Simulation summary

Sc2AlSi in Amm2 / r2SCAN+rVV10 / magnetic moment: 0.00 Bohr magnetons per atom
TaPt8 in I4/mmm / r2SCAN / magnetic moment: 0.00 Bohr magnetons per atom
tetragonal BaO2 in I4/mmm / PBE0 / magnetic moment: 0.00 Bohr magnetons per atom
YMoO3 (yttrium molybdenum oxide) in Pnma / r2SCAN+U / magnetic moment: 0.00 Bohr magnetons per atom